Calculated properties

Mn4NbTa3 in Pmmm, orthorhombic; DFT (r2SCAN); ε_2^inter(0.5 eV) 1.4; ε_2^inter(0.75 eV) 1.5; ε_2^inter(1 eV) 6.4; ε_2^inter(1.25 eV) 20; ε_2^inter(1.5 eV) 29; ε_2^inter(2 eV) 37
Mg4Ir7P6 in Im-3m; DFT (r2SCAN); ε_2^inter(0.5 eV) 21; ε_2^inter(0.75 eV) 12; ε_2^inter(1 eV) 13; ε_2^inter(1.25 eV) 13; ε_2^inter(1.5 eV) 13; ε_2^inter(2 eV) 19
Mg6Ba2Si3 in P-62m, hexagonal; DFT (r2SCAN); ε_2^inter(0.5 eV) 26; ε_2^inter(0.75 eV) 11; ε_2^inter(1 eV) 7.5; ε_2^inter(1.25 eV) 15; ε_2^inter(1.5 eV) 18; ε_2^inter(2 eV) 16
TaPd4Au4 in I4/mmm; DFT (r2SCAN); ε_2^inter(0.5 eV) 55; ε_2^inter(0.75 eV) 35; ε_2^inter(1 eV) 37; ε_2^inter(1.25 eV) 39; ε_2^inter(1.5 eV) 48; ε_2^inter(2 eV) 30
Al3Ag4MgCa2 in P-4m2, tetragonal; DFT (r2SCAN); ε_2^inter(3 eV) 4.5; ε_2^inter(5 eV) 4.4
ZnAgYCa in P4mm, tetragonal; DFT (r2SCAN); ε_2^inter(0.5 eV) 108; ε_2^inter(0.75 eV) 47; ε_2^inter(1 eV) 35; ε_2^inter(1.25 eV) 21; ε_2^inter(1.5 eV) 11; ε_2^inter(2 eV) 6.9
InZnHo in P6_3/mmc, hexagonal; DFT (r2SCAN); ε_2^inter(3 eV) 14; ε_2^inter(5 eV) 7.9
BiIn7 in Fm-3m, cubic; DFT (r2SCAN); ε_2^inter(0.5 eV) 205; ε_2^inter(0.75 eV) 126; ε_2^inter(1 eV) 74; ε_2^inter(1.25 eV) 47; ε_2^inter(1.5 eV) 35; ε_2^inter(2 eV) 22
Sc2Pd3Au3 in R32; DFT (r2SCAN); ε_2^inter(0.5 eV) 43; ε_2^inter(0.75 eV) 22; ε_2^inter(1 eV) 15; ε_2^inter(1.25 eV) 14; ε_2^inter(1.5 eV) 21; ε_2^inter(2 eV) 22
Al9Ru2Ba in P6/mmm, hexagonal; DFT (r2SCAN); ε_2^inter(0.5 eV) 39; ε_2^inter(0.75 eV) 26; ε_2^inter(1 eV) 22; ε_2^inter(1.25 eV) 13; ε_2^inter(1.5 eV) 12; ε_2^inter(2 eV) 22
Ti3Pt2Si3 in Cmcm; DFT (r2SCAN); ε_2^inter(3 eV) 15; ε_2^inter(5 eV) 11
Hf2Ni3IrSi4 in P-4m2; DFT (r2SCAN); ε_2^inter(3 eV) 16; ε_2^inter(5 eV) 8.8